Calculated properties

low-density amorphous InGaZnO₄ (5.53 g/cm³), O atom (bonded to 1 Ga and 2 Zn; 2.73 Å from the defect) at interstitial H (charge -1; as H on metal; nearest metals Zn at 1.7 Å, Zn at 1.7 Å, Ga at 3.3 Å, Zn at 3.5 Å and In at 3.7 Å) by HSE06 on r2SCAN geometries (remark: such values missed their lab check; a learned potential made the glass; usually not the lowest form at this charge) → electric quadrupole coupling constant C_Q of the O-17 nucleus 5.90 MHz